Benchmark for rock-salt ThS

Formation energy. Calculations give -2.079 eV/atom with r2SCAN+D4, -1.743 eV/atom with RPBE, -2.085 eV/atom with HSEsol, -1.857 eV/atom with PBE, -2.042 eV/atom with PET-OMATPES (a learned potential that was trained on r2SCAN), at its own relaxed structure and not DFT's, -1.937 eV/atom with LAK, -2.014 eV/atom with LDA, -2.14 eV/atom with HSE06+D3, -1.956 eV/atom with PBEsol, -2.012 eV/atom with PBE0, -1.848 eV/atom with MACE-MPA-0 (a learned potential that was trained on PBE), at its own relaxed structure and not DFT's, -2.041 eV/atom with r²SCAN, -1.856 eV/atom with rVV10 and -1.99 eV/atom with r2SCAN-L. Measurements give -399.6 kJ/mol, or -2.0706 eV/atom (formation enthalpy, 298 K) and -418.7 kJ/mol, or -2.17 eV/atom (formation enthalpy, face-centred cubic).

Cohesive energy. Calculations give 6.49 eV/atom with r²SCAN, 6.79 eV/atom with r2SCAN+rVV10 and 6.53 eV/atom with PBE. In the lab it is 6.55 eV per atom (heat of atomization).

Resistivity at 300 K. Calculations give 6.95 μΩ cm with PBEsol and 11.41 μΩ cm with r²SCAN. Measurements give 20 μΩ cm (cubic, 293 K).

Density. Calculations give 9.39 g/cm³ with PBE, 9.45 g/cm³ with r2SCAN+rVV10 and 9.36 g/cm³ with r²SCAN. Measurements give 9.57 g/cm³ (NaCl type), 9.56 g/cm³ (given as specific gravity), 9.5 g/cm³ (cubic, 293 K) and 9.51 g/cm³ (NaCl type, X-ray density, X-ray diffraction).

Bulk modulus. Calculations give 128 GPa with r2SCAN+rVV10, 131.5 GPa with PBEsol, 136.7 GPa with LDA, 114.5 GPa with rVV10, 114.3 GPa with MACE-MPA-0 (machine-learned potential) and 124 GPa with r²SCAN. Measurements give 145 GPa (powder, isothermal, static compression).

Debye temperature. Calculations give 244 K with r²SCAN. In the lab it is 233 K (average mass model, X-ray diffraction).